With HSE06 on r²SCAN geometries, we obtain for an O atom (bonded to 1 Ga and 2 Zn; 2.74 Å from the defect) at interstitial H (charge +1; as a hydroxyl; nearest metals Ga at 2.4 Å, Zn at 2.5 Å, Ga at 2.6 Å, Zn at 3.1 Å and Zn at 3.1 Å) in amorphous oxide of Ga and Zn in the atomic ratio 1:1 (remark: such values missed their lab check; a learned potential made the glass; includes a lasting rearrangement of the glass) a ¹⁷O quadrupole coupling constant (C_Q) of 4.74 MHz.
With r²SCAN, we obtain for an O atom (bonded to 2 Ga and 1 Zn at 1.84 to 1.96 Å) in amorphous oxide of Ga and Zn in the atomic ratio 2:1 (defect-free, quenched sample 5) (remark: such values missed their lab check; a learned potential made the glass) a ¹⁷O quadrupole coupling constant (C_Q) of 5.32 MHz and an electric field gradient asymmetry parameter of 0.49.
Calculations on an O atom (bonded to 2 Ga and 1 Zn; 3.42 Å from the defect) at an O vacancy (charge 0; the missing O was bonded to 2 Ga and 1 Zn; nearest metals Ga at 1.3 Å, Zn at 1.8 Å, Ga at 2.4 Å, Ga at 2.9 Å and Zn at 3.5 Å) in amorphous oxide of Ga and Zn in the atomic ratio 5:1 with r²SCAN (remark: such values missed their lab check; a learned potential made the glass) yield a ¹⁷O quadrupole coupling constant (C_Q) of 5.38 MHz and an electric field gradient asymmetry parameter of 0.28.
With HSE06 on r²SCAN geometries, we obtain for an O atom (bonded to 1 In, 1 Ga and 1 Zn; 2.90 Å from the defect) at an O vacancy (charge 0; the missing O was bonded to 3 In and 1 Zn; nearest metals Zn at 1.9 Å, In at 1.9 Å, In at 2.1 Å, In at 2.3 Å and Ga at 3.3 Å) in non-crystalline In–Ga–Zn oxide with [In]:[Ga]:[Zn] = 2:1:3 (remark: such values missed their lab check; a learned potential made the glass) a ¹⁷O quadrupole coupling constant (C_Q) of 4.88 MHz.
With LAK on r²SCAN geometries, we obtain for an O atom (bonded to 2 In and 2 Ga; 3.67 Å from the defect) at interstitial H (charge +1; as a hydroxyl; nearest metals Ga at 2.5 Å, In at 2.6 Å, In at 2.9 Å, In at 3.0 Å and In at 3.1 Å) in amorphous oxide of In and Ga in the atomic ratio 3:1 (remark: such values missed their lab check; a learned potential made the glass) a ¹⁷O quadrupole coupling constant (C_Q) of -2.68 MHz.
With r²SCAN, we obtain for an O atom (bonded to 2 Ga and 1 Zn; 3.50 Å from the defect) at interstitial H (charge +1; as a hydroxyl; nearest metals Ga at 2.3 Å, In at 2.8 Å, Ga at 3.0 Å, Zn at 3.1 Å and Ga at 3.2 Å) in amorphous In-Ga-Zn oxide (In:Ga:Zn = 1:4:1) (remark: such values missed their lab check; a learned potential made the glass; includes a lasting rearrangement of the glass) a ¹⁷O quadrupole coupling constant (C_Q) of 6.27 MHz and an electric field gradient asymmetry parameter of 0.54.
With LAK on r²SCAN geometries, we obtain for an O atom (bonded to 1 In and 2 Ga; 3.33 Å from the defect) at interstitial H (charge +1; as a hydroxyl; nearest metals In at 2.7 Å, In at 2.7 Å, In at 2.8 Å, Ga at 3.0 Å and Ga at 3.4 Å) in amorphous oxide of In and Ga in the atomic ratio 1:1 (remark: such values missed their lab check; a learned potential made the glass) a ¹⁷O quadrupole coupling constant (C_Q) of 4.91 MHz.
Calculations on an O atom (bonded to 1 Ga and 2 Zn; to 2 Ga and 2 Zn without the defect; 3.95 Å from the defect) at interstitial H (charge +1; as a hydroxyl; nearest metals Zn at 2.4 Å, Zn at 2.5 Å, Zn at 2.6 Å, Zn at 3.2 Å and Zn at 3.2 Å) in amorphous oxide of Ga and Zn in the atomic ratio 1:2 with r²SCAN (remark: such values missed their lab check; a learned potential made the glass) yield a ¹⁷O quadrupole coupling constant (C_Q) of -2.90 MHz and an electric field gradient asymmetry parameter of 0.46.
With LAK on r²SCAN geometries, we obtain for an O atom (bonded to 1 In, 1 Ga and 1 Zn; 2.78 Å from the defect) at an O vacancy with one H 2.0 Å away (charge -1; as H on metal; the missing O was bonded to 1 In and 2 Ga; the metals nearest to the vacant site are In at 1.5 Å, Ga at 2.0 Å, Ga at 2.6 Å, Zn at 3.3 Å and Ga at 3.4 Å) in amorphous In-Ga-Zn oxide (In:Ga:Zn = 2:3:1) (remark: such values missed their lab check; a learned potential made the glass; it may ionize in a larger cell; metals trap two of the electrons, and in HSE06 such forms are almost never as stable as charge +1) a ¹⁷O quadrupole coupling constant (C_Q) of 5.43 MHz.
With r²SCAN, we obtain for an O atom (bonded to 4 In; 3.08 Å from the defect) at an O vacancy holding one H (charge +1; as H on metal; the missing O was bonded to 3 In and 1 Zn; nearest metals In at 1.8 Å, In at 2.0 Å, Zn at 2.2 Å, In at 2.4 Å and In at 3.4 Å) in amorphous In-Zn oxide (In:Zn = 5:1) (remark: such values missed their lab check; a learned potential made the glass; includes a lasting rearrangement of the glass; the sign means little, as η is near 1) a ¹⁷O quadrupole coupling constant (C_Q) of 1.90 MHz and an electric field gradient asymmetry parameter of 0.94.
Calculations on an O atom (bonded to 1 Ga and 3 Zn; 3.00 Å from the defect) at an O vacancy (charge 0; the missing O was bonded to 2 Ga and 1 Zn; nearest metals Ga at 1.3 Å, Ga at 1.5 Å, Zn at 2.6 Å, Zn at 3.1 Å and Zn at 3.1 Å) in amorphous Ga-Zn oxide (Ga:Zn = 1:5) with LAK on r²SCAN geometries (remark: such values missed their lab check; a learned potential made the glass) yield a ¹⁷O quadrupole coupling constant (C_Q) of 1.29 MHz.
With r²SCAN, we obtain for an O atom (bonded to 2 In and 2 Zn at 1.92 to 2.40 Å) in amorphous oxide of In and Zn in the atomic ratio 1:2 (defect-free, quenched sample 4) (remark: such values missed their lab check; a learned potential made the glass) a ¹⁷O quadrupole coupling constant (C_Q) of -2.21 MHz and an electric field gradient asymmetry parameter of 0.49.
Calculations on an O atom (bonded to 3 Ga; 3.66 Å from the defect) at interstitial H (charge -1; as H on metal; nearest metals Ga at 1.6 Å, In at 2.1 Å, Ga at 3.0 Å, Ga at 3.0 Å and Ga at 3.3 Å) in amorphous oxide of In and Ga in the atomic ratio 1:5 with LAK on r²SCAN geometries (remark: such values missed their lab check; a learned potential made the glass; usually not the lowest form at this charge; the sign means little, as η is near 1) yield a ¹⁷O quadrupole coupling constant (C_Q) of 2.53 MHz.
With LAK on r²SCAN geometries, we obtain for an O atom (neighbours Ga at 1.85 Å (which has 3 O), Zn at 1.93 Å (5 O), In at 2.07 Å (5 O); 2.33 Å from the defect) at an O vacancy (charge 0; the missing O was bonded to 1 In and 2 Ga; nearest metals Ga at 1.1 Å, Ga at 1.7 Å, In at 2.6 Å, In at 3.0 Å and Zn at 3.3 Å) in non-crystalline In–Ga–Zn oxide with [In]:[Ga]:[Zn] = 2:1:1 (remark: such values missed their lab check; a learned potential made the glass; the sign means little, as η is near 1) a ¹⁷O quadrupole coupling constant (C_Q) of -2.20 MHz and an electric field gradient asymmetry parameter of 0.86.
With HSE06 on r²SCAN geometries, we obtain for an O atom (bonded to 2 In and 2 Ga; 3.47 Å from the defect) at interstitial H (charge +1; as a hydroxyl; nearest metals Ga at 2.5 Å, Ga at 2.6 Å, Ga at 2.8 Å, Ga at 2.9 Å and In at 3.1 Å) in amorphous oxide of In and Ga in the atomic ratio 1:2 (remark: such values missed their lab check; a learned potential made the glass; includes a lasting rearrangement of the glass) a ¹⁷O quadrupole coupling constant (C_Q) of 3.14 MHz.
With HSE06 on r²SCAN geometries, we obtain for an O atom (bonded to 1 In, 1 Ga and 1 Zn; 2.51 Å from the defect) at an O vacancy holding two H (charge +2; as one H on metal and a hydroxyl; the missing O was bonded to 2 In and 2 Zn; nearest metals In at 2.1 Å, In at 2.1 Å, Zn at 2.2 Å, Zn at 2.5 Å and Ga at 3.4 Å) in non-crystalline InGaZnO<sub>4</sub> formed by cooling at 3 kelvin per picosecond (remark: such values missed their lab check; a learned potential made the glass) a ¹⁷O quadrupole coupling constant (C_Q) of 4.67 MHz.
Calculations on an O atom (bonded to 1 In and 3 Zn; 3.50 Å from the defect) at interstitial H (charge +1; as a hydroxyl; nearest metals Zn at 2.2 Å, Zn at 2.4 Å, Zn at 2.6 Å, Zn at 2.7 Å and In at 2.8 Å) in amorphous oxide of In and Zn in the atomic ratio 1:5 with LAK on r²SCAN geometries (remark: such values missed their lab check; a learned potential made the glass) yield a ¹⁷O quadrupole coupling constant (C_Q) of 1.10 MHz.
With HSE06 on r²SCAN geometries, we obtain for an O atom (bonded to 1 In, 1 Ga and 1 Zn at 1.79 to 2.06 Å) in non-crystalline In–Ga–Zn oxide with [In]:[Ga]:[Zn] = 3:2:1 (defect-free, quenched sample 6) (remark: such values missed their lab check; a learned potential made the glass; the sign means little, as η is near 1) a ¹⁷O quadrupole coupling constant (C_Q) of -3.63 MHz.
Calculations on an O atom (bonded to 4 Zn at 1.94 to 2.05 Å) in amorphous In-Ga-Zn oxide (In:Ga:Zn = 1:3:6) (defect-free, quenched sample 7) with r²SCAN (remark: such values missed their lab check; a learned potential made the glass) yield a ¹⁷O quadrupole coupling constant (C_Q) of -1.79 MHz and an electric field gradient asymmetry parameter of 0.07.
Calculations on an O atom (neighbours Zn at 1.91 Å (which has 5 O), Zn at 1.93 Å (5 O), Zn at 1.95 Å (5 O), Ga at 2.08 Å (5 O); 3.65 Å from the defect) at an O vacancy holding one H (charge +1; as H on metal; the missing O was bonded to 2 In and 2 Zn; nearest metals Zn at 2.0 Å, In at 2.1 Å, In at 2.1 Å, Ga at 3.7 Å and Ga at 3.7 Å) in non-crystalline In–Ga–Zn oxide with [In]:[Ga]:[Zn] = 5:1:6 with HSE06 on r²SCAN geometries (remark: such values missed their lab check; a learned potential made the glass; includes a lasting rearrangement of the glass) yield a ¹⁷O quadrupole coupling constant (C_Q) of -2.57 MHz and an electric field gradient asymmetry parameter of 0.47.
With HSE06 on r²SCAN geometries, we obtain for an O atom (bonded to 3 Ga at 1.87 to 1.88 Å) in amorphous Ga2O3 (defect-free, quenched sample 5) (remark: such values missed their lab check; a learned potential made the glass) a ¹⁷O quadrupole coupling constant (C_Q) of 4.80 MHz.
Calculations on an O atom (bonded to 1 In and 2 Ga; 2.17 Å from the defect) at interstitial H (charge -1; as H on metal; nearest metals In at 1.7 Å, Ga at 2.5 Å, Ga at 3.1 Å, Ga at 3.1 Å and In at 3.2 Å) in non-crystalline In–Ga–Zn oxide with [In]:[Ga]:[Zn] = 1:2:1 with r²SCAN (remark: such values missed their lab check; a learned potential made the glass; usually not the lowest form at this charge) yield a ¹⁷O quadrupole coupling constant (C_Q) of 5.98 MHz and an electric field gradient asymmetry parameter of 0.67.
Calculations on an O atom (bonded to 2 In, 1 Ga and 1 Zn; 3.91 Å from the defect) at interstitial H (charge -1; as H on metal; nearest metals In at 1.8 Å, In at 2.3 Å, In at 2.7 Å, In at 3.0 Å and Ga at 3.2 Å) in amorphous In-Ga-Zn oxide (In:Ga:Zn = 3:1:1) with HSE06 on r²SCAN geometries (remark: such values missed their lab check; a learned potential made the glass; usually not the lowest form at this charge) yield a ¹⁷O quadrupole coupling constant (C_Q) of 3.29 MHz.
Calculations on an O atom (bonded to 1 In and 2 Ga at 1.84 to 2.17 Å) in amorphous In-Ga oxide (In:Ga = 2:1) (defect-free, quenched sample 7) with HSE06 on r²SCAN geometries (remark: such values missed their lab check; a learned potential made the glass) yield a ¹⁷O quadrupole coupling constant (C_Q) of 4.70 MHz.
With HSE06 on r²SCAN geometries, we obtain for an O atom (bonded to 2 In and 1 Ga at 1.82 to 2.14 Å) in non-crystalline In–Ga–Zn oxide with [In]:[Ga]:[Zn] = 10:1:1 (defect-free, quenched sample 5) (remark: such values missed their lab check; a learned potential made the glass) a ¹⁷O quadrupole coupling constant (C_Q) of 3.59 MHz.
With LAK on r²SCAN geometries, we obtain for an O atom (bonded to 1 In and 3 Zn; 2.09 Å from the defect) at interstitial H (charge -1; as a hydroxyl; nearest metals In at 2.5 Å, Zn at 2.5 Å, Zn at 2.6 Å, Zn at 2.6 Å and Zn at 2.7 Å) in amorphous In-Zn oxide (In:Zn = 1:3) (remark: such values missed their lab check; a learned potential made the glass; it may ionize in a larger cell; metals trap two of the electrons, and in HSE06 such forms are almost never as stable as charge +1; includes a lasting rearrangement of the glass) a ¹⁷O quadrupole coupling constant (C_Q) of 2.30 MHz.
Calculations on an O atom (bonded to 3 In and 1 Ga; 3.33 Å from the defect) at an O vacancy with one H 2.1 Å away (charge -1; as H on metal; the missing O was bonded to 3 In and 1 Zn; the metals nearest to the vacant site are Zn at 1.7 Å, In at 1.7 Å, In at 2.1 Å, In at 2.6 Å and Zn at 3.6 Å) in non-crystalline In–Ga–Zn oxide with [In]:[Ga]:[Zn] = 2:1:2 with r²SCAN (remark: such values missed their lab check; a learned potential made the glass; it may ionize in a larger cell; metals trap two of the electrons, and in HSE06 such forms are almost never as stable as charge +1) yield a ¹⁷O quadrupole coupling constant (C_Q) of -4.62 MHz and an electric field gradient asymmetry parameter of 0.60.